First-principles data

1. double perovskite TaAlSr₂O₆ (space group #225), -1% uniaxial strain along [110]: HSE06 calculated direct band gap 4.743 eV, median energy of optical transitions 10.69 eV
2. FeMn₃Nb₄ (space group #47), -0.8% biaxial strain in the (010) plane: PET-OMat-S (machine-learned potential) E_strain 1.840 meV/atom, ⟨σ∥⟩ (tension positive) -2.520 GPa
3. GaNb₄Te₈ (space group #216): PBEsol formation energy from the elements -0.44 eV/atom
4. V₂N (space group #141): r2SCAN density ρ 6.053 g/cm^3, average distance from each atom to its closest neighbor 1.939 angstrom, a 3.991 angstrom, c lattice constant 7.984 angstrom, avg. NN distance at the V site (3 neighbors) 1.977 angstrom; vs experiment: V2N (P-31m): density = 5.99 g/cm³ (specific gravity)
5. NbPbBaNaO₆ (space group #216): PBEsol average electron effective mass 0.29 m₀
6. Fe2Ru2Pt4Ni5 (space group Cm): r2SCAN atomic volume 13.0 Å³/atom
7. AlInScAg (space group #47), on the lattice of MgScInAl: AM05 calculated electronic band gap 0.00 eV
8. CF₄ phase II, at 6 GPa: MN12-SX calculated electronic band gap 12.98 eV
9. Pd₃CoGe₂ (space group #156): PBEsol atomic volume 14.0 Å³/atom
10. stannite-type SnCdCu₂Te₄, +3% uniaxial strain along [110]: CHGNet 0.3.0 (machine-learned potential) atomic volume 31.2 Å³/atom
11. BTe₃O₃F₁₅ (space group #176), +3% biaxial strain in the (0001) plane, other dimensions held: PBEsol+D3(BJ) average electron effective mass 2.01 m₀
12. In₇Te₁₀ (space group #155), at 1.5 GPa: GW (G0W0 from r²SCAN) calculated direct band gap 1.911 eV
13. Ti₅Zr₃Si₈ (space group #6): WC atomic volume 15.7 Å³/atom
14. Zn3HgSe2Te2 (space group Amm2): HSE06 formation energy from the elements -0.59 eV/atom
15. C₁₄H₄Se₁₂ (space group #2), on the lattice of C14H4S12: r²SCAN+D3(BJ) reciprocal of the direction-averaged inverse hole effective mass 1.173 m₀
16. LiVPtHg (space group F-43m), on the lattice of LiVPtZn: PBEsol VRH Poisson's ratio 0.411
17. Al₂InScN₄ (space group #156), -2% uniaxial strain along [0001]: PBE0 calculated electronic band gap 3.70 eV
18. GaScY₆N₈ (space group #10): HSE06 calculated electronic band gap 1.32 eV
19. AuPd4 (space group Immm): EAM (force field) Hill shear modulus 41.96 GPa, Young's modulus (Voigt–Reuss–Hill average) 117.0 GPa, relative energy vs. the I4/mmm polymorph -3.70 meV/atom, VRH Poisson's ratio 0.394, longitudinal wave speed cL in a polycrystal 4.192 km/s, isotropic aggregate VS 1.754 km/s
20. Hf₂Ge (space group #140), -1.5% uniaxial strain along [110]: r²SCAN+D3(BJ)+SOC (remark: doubtful) average DOS within approximately ±0.2 eV of the Fermi level 0.359 states/eV per atom
21. CuAu-ordered CuInS2 (space group P-4m2): LAK median energy of optical transitions 5.029 eV
22. HgCd₂MgTe₄ (space group #156): PBEsol θD from elastic constants 153.5 K
23. Sn₃TaS₈ (space group #164), -1.5% biaxial strain in the (0001) plane, other dimensions held: HSE06+D3(BJ) calculated electronic band gap 0.00 eV
24. LiAg2 (space group Fd-3m): LDA (remark: without LO-TO splitting) top zone-centre optical mode 299 cm^-1